Ir(111) with a quarter monolayer of O adsorbed at fcc hollows in a (2×2) pattern, surface Ir atom (bonded to 9 Ir, and to F of the adsorbate; 1.2 Å below the adsorbate-free surface's top heavy atom; one of 2 alike) beside intact adsorbed TaF5, coverage 0.98 per nm² / r2SCAN ΔSCF on r2SCAN+rVV10 geometries (remark: its lab check passed, but had no case like this; a bond of the surface opens) / E_B(Ir 4f7/2) (E_F = 0, calibrated to one experimental line): 60.55 eV / Ir 4f7/2 binding energy shift relative to the substrate peak: -0.26 eV / Ir 4f7/2 XPS shift due to initial-state effects, measured from the substrate's own peak: -0.26 eV / final-state component of the Ir 4f7/2 CLS (referenced to the substrate line): 0.00 eV